Computed values

Si(001) with an overlayer of Si4O5N2, added F atom (bonded to 2 Si at 1.67 to 2.03 Å with an angle of 146°; 0.3 Å into the amorphous Si4O5N2 from the interface) at an O vacancy with added F (charge +1; 0.3 Å into the amorphous Si4O5N2 from the interface) in a stack / HSE06 (remark: one small model of the interface) / IAO-derived net atomic charge q(F) in the ground state: -0.48 e